First-principles data

According to r²SCAN, trigonal LaYZn2In2 (P-3m1, No. 164) has a zinc 3d occupation number per atom of 9.9, a barycentre of the filled part of the Zn 3d band referenced to the Fermi energy of -7.39 eV, an indium 5s occupation number per atom of 1.3, a barycentre of the filled part of the In 5s band referenced to the Fermi energy of -5.82 eV, an indium 5p occupation number per atom of 2.8 and a barycentre of the filled part of the In 5p band referenced to the Fermi energy of -1.92 eV.

At the r²SCAN level, orthorhombic CaIrGa<sub>4</sub> (Pmma, no. 51) shows an iridium 5d occupation number per atom of 8.1, a barycentre of the filled part of the Ir 5d band referenced to the Fermi energy of -3.27 eV, a gallium 4s occupation number per atom of 1.1, a barycentre of the filled part of the Ga 4s band referenced to the Fermi energy of -6.47 eV, a gallium 4p occupation number per atom of 2.2 and a barycentre of the filled part of the Ga 4p band referenced to the Fermi energy of -3.45 eV.

At the r²SCAN level, tetragonal NbRh<sub>4</sub>Al<sub>5</sub> (P4/mmm, no. 123) shows a niobium 4d occupation number per atom of 4.4, a barycentre of the filled part of the Nb 4d band referenced to the Fermi energy of -2.27 eV, a rhodium 4d occupation number per atom of 8.5, a barycentre of the filled part of the Rh 4d band referenced to the Fermi energy of -3.53 eV, an aluminum 3p occupation number per atom of 2.0 and a barycentre of the filled part of the Al 3p band referenced to the Fermi energy of -4.50 eV.

According to r²SCAN, triclinic Pd<sub>4</sub>Cu<sub>5</sub>Sb (P-1, no. 2) has a palladium 4d occupation number per atom of 9.4, a barycentre of the filled part of the Pd 4d band referenced to the Fermi energy of -3.20 eV, a copper 3d occupation number per atom of 9.8, a barycentre of the filled part of the Cu 3d band referenced to the Fermi energy of -2.58 eV, an antimony 5s occupation number per atom of 1.6 and a barycentre of the filled part of the Sb 5s band referenced to the Fermi energy of -10.43 eV.

According to r2SCAN+rVV10, Rb4PaNp3S8 (R-3m) has a rubidium 4p occupation number per atom of 6.0, a barycentre of the filled part of the Rb 4p band referenced to the Fermi energy of -12.61 eV, a protactinium 6d occupation number per atom of 2.4, a protactinium 5f occupation number per atom of 1.8, a barycentre of the filled part of the Pa 5f band referenced to the Fermi energy of -1.37 eV and a neptunium 6d occupation number per atom of 2.0.

According to r2SCAN+rVV10, monoclinic Sb<sub>3</sub>AsSe<sub>6</sub> (P2<sub>1</sub>/m, no. 11) has an antimony 5s occupation number per atom of 1.9, a DOS-weighted average of E − E<sub>VBM</sub> over occupied Sb 5s states of -8.71 eV, an antimony 5p occupation number per atom of 2.5, an arsenic 4s occupation number per atom of 1.9, a DOS-weighted average of E − E<sub>VBM</sub> over occupied As 4s states of -11.02 eV and an arsenic 4p occupation number per atom of 2.8.

According to r²SCAN, orthorhombic LiCa<sub>2</sub>InGe<sub>2</sub> (Pnma, no. 62) has a germanium 4p occupation number per atom of 3.8 and a DOS-weighted average of E − E<sub>VBM</sub> over occupied Ge 4p states of -2.23 eV.

At the r2SCAN+rVV10 level, monoclinic Bi<sub>3</sub>PS<sub>3</sub> (P2<sub>1</sub>/m, no. 11) shows a bismuth 6s occupation number per atom of 1.9, a DOS-weighted average of E − E<sub>VBM</sub> over occupied Bi 6s states of -10.37 eV, a bismuth 6p occupation number per atom of 2.3, a phosphorus 3p occupation number per atom of 3.8, a DOS-weighted average of E − E<sub>VBM</sub> over occupied P 3p states of -2.44 eV and a sulfur 3p occupation number per atom of 4.6.

According to r2SCAN+rVV10, C6H6Cl2HgN2O (P-1) has a mercury 5d occupation number per atom of 9.9, a DOS-weighted average of E − E<sub>VBM</sub> over occupied Hg 5d states of -5.08 eV, a carbon 2p occupation number per atom of 2.8, a DOS-weighted average of E − E<sub>VBM</sub> over occupied C 2p states of -4.83 eV, an oxygen 2p occupation number per atom of 4.5 and a DOS-weighted average of E − E<sub>VBM</sub> over occupied O 2p states of -4.71 eV.

At the r2SCAN+rVV10 level, triclinic C<sub>32</sub>H<sub>32</sub>CuN<sub>2</sub>O<sub>10</sub> (P-1, no. 2) shows a carbon 2p occupation number per atom of 2.7, a DOS-weighted average of E − E<sub>VBM</sub> over occupied C 2p states of -5.19 eV, an oxygen 2p occupation number per atom of 4.7 and a DOS-weighted average of E − E<sub>VBM</sub> over occupied O 2p states of -4.08 eV.

According to r²SCAN, Ba3Al3N5 (P-1) has a barium 5p occupation number per atom of 5.9, a DOS-weighted average of E − E<sub>VBM</sub> over occupied Ba 5p states of -12.24 eV, an aluminum 3p occupation number per atom of 1.0, a DOS-weighted average of E − E<sub>VBM</sub> over occupied Al 3p states of -2.96 eV, a nitrogen 2p occupation number per atom of 4.6 and a DOS-weighted average of E − E<sub>VBM</sub> over occupied N 2p states of -1.97 eV.

At the r²SCAN level, triclinic Tm<sub>2</sub>Te<sub>4</sub>SO<sub>14</sub> (P-1, no. 2) shows a thulium 5d occupation number per atom of 1.1, a DOS-weighted average of E − E<sub>VBM</sub> over occupied Tm 5d states of -3.27 eV, a tellurium 5s occupation number per atom of 1.4, a DOS-weighted average of E − E<sub>VBM</sub> over occupied Te 5s states of -7.89 eV, a tellurium 5p occupation number per atom of 1.9 and a DOS-weighted average of E − E<sub>VBM</sub> over occupied Te 5p states of -4.11 eV.

According to r2SCAN+rVV10, C12H24MgO2 (P-1) has a hydrogen 1s occupation number per atom of 0.7, a DOS-weighted average of E − E<sub>VBM</sub> over occupied H 1s states of -6.40 eV, a carbon 2p occupation number per atom of 3.0, a DOS-weighted average of E − E<sub>VBM</sub> over occupied C 2p states of -5.92 eV, an oxygen 2p occupation number per atom of 4.4 and a DOS-weighted average of E − E<sub>VBM</sub> over occupied O 2p states of -6.16 eV.

According to r²SCAN, rhombohedral MgPt<sub>6</sub>Ga<sub>8</sub> (R-3, no. 148) has a platinum 5d occupation number per atom of 9.0, a barycentre of the filled part of the Pt 5d band referenced to the Fermi energy of -3.94 eV, a gallium 4s occupation number per atom of 1.1, a barycentre of the filled part of the Ga 4s band referenced to the Fermi energy of -7.24 eV, a gallium 4p occupation number per atom of 2.1 and a barycentre of the filled part of the Ga 4p band referenced to the Fermi energy of -4.22 eV.

At the r²SCAN level, tetragonal BaCdPF (P4/nmm, no. 129) shows a fluorine 2p occupation number per atom of 5.7 and a DOS-weighted average of E − E<sub>VBM</sub> over occupied F 2p states of -5.40 eV.

According to r²SCAN, orthorhombic CaCuSn<sub>2</sub> (Immm, no. 71) has a copper 3d occupation number per atom of 9.7, a barycentre of the filled part of the Cu 3d band referenced to the Fermi energy of -3.49 eV, a tin 5s occupation number per atom of 1.6, a barycentre of the filled part of the Sn 5s band referenced to the Fermi energy of -7.41 eV, a tin 5p occupation number per atom of 3.2 and a barycentre of the filled part of the Sn 5p band referenced to the Fermi energy of -2.79 eV.

According to r²SCAN, orthorhombic CdB<sub>5</sub>O<sub>7</sub>F<sub>3</sub> (Cmc2<sub>1</sub>, no. 36) has a fluorine 2p occupation number per atom of 5.6 and a DOS-weighted average of E − E<sub>VBM</sub> over occupied F 2p states of -3.58 eV.

According to r²SCAN, LaScMgGe2 (I-4m2) has a lanthanum 5d occupation number per atom of 2.2, a barycentre of the filled part of the La 5d band referenced to the Fermi energy of -2.06 eV, a lanthanum 4f occupation number per atom of 0.2, a barycentre of the filled part of the La 4f band referenced to the Fermi energy of -1.48 eV, a scandium 3d occupation number per atom of 1.9 and a barycentre of the filled part of the Sc 3d band referenced to the Fermi energy of -1.60 eV.

According to r²SCAN, monoclinic Y<sub>2</sub>Ag<sub>3</sub>BiSe<sub>6</sub> (C2/m, no. 12) has a silver 4d occupation number per atom of 9.9, a DOS-weighted average of E − E<sub>VBM</sub> over occupied Ag 4d states of -3.35 eV, an yttrium 4d occupation number per atom of 1.7, a bismuth 6s occupation number per atom of 2.0, a DOS-weighted average of E − E<sub>VBM</sub> over occupied Bi 6s states of -10.49 eV and a bismuth 6p occupation number per atom of 2.3.

According to r²SCAN, orthorhombic CoNi<sub>6</sub>Pt<sub>5</sub> (Immm, no. 71) has a cobalt 3d occupation number per atom of 7.6, a barycentre of the filled part of the Co 3d band referenced to the Fermi energy of -2.78 eV, a nickel 3d occupation number per atom of 8.7, a barycentre of the filled part of the Ni 3d band referenced to the Fermi energy of -2.12 eV, a platinum 5d occupation number per atom of 9.0 and a barycentre of the filled part of the Pt 5d band referenced to the Fermi energy of -3.79 eV.

At the r²SCAN level, orthorhombic K<sub>2</sub>CuMnS<sub>4</sub> (Fddd, no. 70) shows a potassium 3p occupation number per atom of 6.0, a DOS-weighted average of E − E<sub>VBM</sub> over occupied K 3p states of -13.65 eV, a copper 3d occupation number per atom of 9.6, a DOS-weighted average of E − E<sub>VBM</sub> over occupied Cu 3d states of -2.41 eV, a manganese 3d occupation number per atom of 5.4 and a DOS-weighted average of E − E<sub>VBM</sub> over occupied Mn 3d states of -3.15 eV.

According to r²SCAN, MgFe2Rh4Al (P4/mmm) has an iron 3d occupation number per atom of 6.4, a barycentre of the filled part of the Fe 3d band referenced to the Fermi energy of -3.90 eV, a rhodium 4d occupation number per atom of 8.5, a barycentre of the filled part of the Rh 4d band referenced to the Fermi energy of -2.80 eV, an aluminum 3p occupation number per atom of 2.3 and a barycentre of the filled part of the Al 3p band referenced to the Fermi energy of -3.91 eV.

At the r²SCAN level, orthorhombic CaLuNi<sub>2</sub>Al<sub>4</sub> (Amm2, no. 38) shows a lutetium 5d occupation number per atom of 2.2, a barycentre of the filled part of the Lu 5d band referenced to the Fermi energy of -2.43 eV, a lutetium 4f occupation number per atom of 14, a barycentre of the filled part of the Lu 4f band referenced to the Fermi energy of -4.96 eV, a nickel 3d occupation number per atom of 8.9 and a barycentre of the filled part of the Ni 3d band referenced to the Fermi energy of -2.15 eV.

At the r2SCAN+U level, triclinic Pb<sub>2</sub>V<sub>3</sub>O<sub>9</sub> (P1, no. 1) shows a lead 6s occupation number per atom of 1.9, a DOS-weighted average of E − E<sub>VBM</sub> over occupied Pb 6s states of -6.13 eV, a lead 6p occupation number per atom of 0.8, a DOS-weighted average of E − E<sub>VBM</sub> over occupied Pb 6p states of -4.25 eV, a vanadium 3d occupation number per atom of 2.9 and a DOS-weighted average of E − E<sub>VBM</sub> over occupied V 3d states of -4.10 eV.

According to r²SCAN, tetragonal Ba<sub>2</sub>Ag<sub>3</sub>Zn<sub>4</sub>In (P-4m2, no. 115) has a barium 5p occupation number per atom of 6.0, a barycentre of the filled part of the Ba 5p band referenced to the Fermi energy of -13.87 eV, a silver 4d occupation number per atom of 9.9, a barycentre of the filled part of the Ag 4d band referenced to the Fermi energy of -5.10 eV, a zinc 3d occupation number per atom of 10 and a barycentre of the filled part of the Zn 3d band referenced to the Fermi energy of -7.49 eV.

At the r2SCAN+rVV10 level, orthorhombic Sn<sub>4</sub>As<sub>3</sub>Se (Cmmm, no. 65) shows a tin 5s occupation number per atom of 1.6, a barycentre of the filled part of the Sn 5s band referenced to the Fermi energy of -6.65 eV, a tin 5p occupation number per atom of 2.0, an arsenic 4s occupation number per atom of 1.7, a barycentre of the filled part of the As 4s band referenced to the Fermi energy of -10.93 eV and an arsenic 4p occupation number per atom of 3.6.

According to r2SCAN+U, InCrSbO6 (P42nm) has an indium 5s occupation number per atom of 0.5, a DOS-weighted average of E − E<sub>VBM</sub> over occupied In 5s states of -5.46 eV, an indium 5p occupation number per atom of 0.7, a DOS-weighted average of E − E<sub>VBM</sub> over occupied In 5p states of -3.85 eV, a chromium 3d occupation number per atom of 3.9 and a DOS-weighted average of E − E<sub>VBM</sub> over occupied Cr 3d states of -3.04 eV.

According to r²SCAN, tetragonal Mg<sub>8</sub>Sb (I4/mmm, no. 139) has an antimony 5s occupation number per atom of 1.9, a barycentre of the filled part of the Sb 5s band referenced to the Fermi energy of -9.90 eV, an antimony 5p occupation number per atom of 4.7 and a barycentre of the filled part of the Sb 5p band referenced to the Fermi energy of -3.49 eV.

According to r2SCAN+rVV10, CH5N5O6PbS (P-1) has a nitrogen 2p occupation number per atom of 3.0, a DOS-weighted average of E − E<sub>VBM</sub> over occupied N 2p states of -6.63 eV, a hydrogen 1s occupation number per atom of 0.5, a DOS-weighted average of E − E<sub>VBM</sub> over occupied H 1s states of -7.89 eV, a sulfur 3p occupation number per atom of 4.3 and a DOS-weighted average of E − E<sub>VBM</sub> over occupied S 3p states of -1.45 eV.

According to r2SCAN+rVV10, monoclinic RhHfTe<sub>4</sub> (P2/m, no. 10) has a rhodium 4d occupation number per atom of 8.3, a barycentre of the filled part of the Rh 4d band referenced to the Fermi energy of -2.69 eV, a hafnium 5d occupation number per atom of 2.9, a tellurium 5s occupation number per atom of 1.8, a barycentre of the filled part of the Te 5s band referenced to the Fermi energy of -11.26 eV and a tellurium 5p occupation number per atom of 4.2.

According to r2SCAN+rVV10, monoclinic InGeF<sub>3</sub> (Cm, no. 8) has an indium 5s occupation number per atom of 1.8, a DOS-weighted average of E − E<sub>VBM</sub> over occupied In 5s states of -1.97 eV, an indium 5p occupation number per atom of 0.6, a DOS-weighted average of E − E<sub>VBM</sub> over occupied In 5p states of -3.65 eV, a germanium 4s occupation number per atom of 1.5 and a DOS-weighted average of E − E<sub>VBM</sub> over occupied Ge 4s states of -4.99 eV.

At the r²SCAN level, LaNiAuAl2 (P4/nmm) shows a gold 5d occupation number per atom of 9.5, a barycentre of the filled part of the Au 5d band referenced to the Fermi energy of -5.50 eV, an aluminum 3p occupation number per atom of 2.3 and a barycentre of the filled part of the Al 3p band referenced to the Fermi energy of -2.86 eV.